Calculated properties

SiSn [P63mc]
functional: GGA-PBEsol
incompressibility: 62 GPa

LuZr8 [P6/mmm, no. 191]
functional: MACE-MPA-0 (machine-learned potential)
incompressibility: 92 GPa

CuPtRh6 [C2/m, no. 12]
functional: MACE-MPA-0 (machine-learned potential)
incompressibility: 250 GPa

AlCr6P [Pm-3, no. 200]
functional: SevenNet-l3i5 (machine-learned potential)
incompressibility: 274 GPa

Ti4ReCo [Cmmm]
functional: MACE-MPA-0 (machine-learned potential)
incompressibility: 155 GPa

CsNiF3 [Pm-3m]
functional: GGA-PBEsol
remark: not the ground state
incompressibility: 81 GPa

Co8Pt [I4/mmm, no. 139]
functional: MACE-MPA-0 (machine-learned potential)
incompressibility: 209 GPa

Ni2AgCu3 [P4/mmm]
functional: GGA-PBEsol
incompressibility: 173 GPa